At the PBEsol level, a two-dimensional (2D) nanosheet of GeMgO6Ti2 (remark: doubtful: the cell and its end members may not have kept one structure) shows an enthalpy of mixing from the two-dimensional end members GeTiO3 and MgTiO3 of the same structure type of -36.65 meV/atom.